Simulation summary

At the LDA level, Rb2LaYO4 (P2/m) shows a calculated band gap of 3.03 eV.

According to r²SCAN, YGa3 (Pm-3m) (-3% biaxial strain in the (001) plane) has a density of 6.768 g/cm³, a mean distance to the nearest neighbour of 2.912 Å, a shortest distance from Ga to its first shell of neighbours of 2.912 Å, a longest distance from Ga to its first shell of neighbours of 2.982 Å and a strain normal to the (001) plane of 1.621 %.

According to HSE06, Na2CdBr4 (Cmmm) (-2.25% uniaxial strain along [001], other dimensions held) has an onset of strong absorption (10 per μm) of 5.378 eV, a reflectance at 589 nm of 7.842 %, a refractive index at 589 nm of 1.778, an extinction coefficient at 589 nm of 0.000, a refractive index at 193 nm of 2.192 and an extinction coefficient at 193 nm of 0.522.

At the LDA level, Mn2Zr2CSi2 (I4/mmm) shows a volume of 13.3 Å³ per atom.

At the PBEsol level, LaBiO4 (C2/c) (+0.5% uniaxial strain along [010]) shows an energy relative to the unstrained cell of 0.093 meV/atom and a uniaxial stress, positive in tension of 0.611 GPa.

According to r²SCAN, Co2Rh2NiAg (Amm2) (on the lattice of Co2Cu2NiAg) has a density of states within about 0.2 eV of the Fermi level of 0.663 states/eV per atom, a spin polarisation near the Fermi level of -53.31 % and a largest spin moment on one atom of 2.044 μB.

According to DD-r2SCANH, KBaP (F-43m) (+1.2% biaxial strain in the (110) plane) has a calculated band gap of 2.14 eV.

According to PBEsol, Cs2HfF4Br2 (C2/m) (+2% biaxial strain in the (001) plane) has a volume of 28.3 Å³ per atom.